DFT results

ScCoIr2Ga4 [R-3m] | r²SCAN | Co NQCC (absolute value) 6.60 MHz | highest nuclear quadrupole resonance frequency of cobalt 1.40 MHz